perovskite-type BaTiO3 in which neodymium replaces 2 of the barium atoms and aluminum replaces 2 of the titanium atoms in 8 formula units, one quasi-random cell, stress-free, space group Cm
functional: r2SCAN+rVV10
remark: not checked against measurements
mean bond length of Nd: 2.654 Å
shortest bond of Nd: 2.455 Å
effective coordination number of Nd: 10.8
largest displacement of Nd from its ideal site: 0.23 Å
mean bond length of Ba: 2.807 Å
shortest bond of Ba: 2.742 Å